Q: What does r2SCAN give for Hf2Ir5Ge (space group Pbam)?
A: The D(E_F) with spin-orbit interaction is 0.35 per eV per atom.

Q: What does r2SCAN give for Sc2MgIr (space group P4/mmm)?
A: The D(E_F) with spin-orbit interaction is 0.66 per eV per atom and the atomisation energy per atom including spin-orbit effects is 4.62 eV/atom.

Task: estimate the r2SCAN result for HfNb15 (space group Pm-3m).
Answer: D(E_F) with spin-orbit interaction 1.47 per eV per atom and atomisation energy per atom including spin-orbit effects 6.31 eV/atom

Task: estimate the r2SCAN+rVV10 result for Nb4SiTe4 (space group Pbam).
Answer: D(E_F) with spin-orbit interaction 0.11 per eV per atom

Task: estimate the r2SCAN result for Ag6SnSb (space group Pmm2).
Answer: D(E_F) with spin-orbit interaction 0.22 per eV per atom

Q: What does r2SCAN+rVV10 give for Ti2TaTe6 (space group C2/m)?
A: The D(E_F) with spin-orbit interaction is 0.50 per eV per atom.

Q: What does r2SCAN give for YAg2Sb2 (space group Cmcm)?
A: The D(E_F) with spin-orbit interaction is 0.28 per eV per atom.

Task: estimate the r2SCAN result for HfSiAs (space group P4/nmm).
Answer: D(E_F) with spin-orbit interaction 0.31 per eV per atom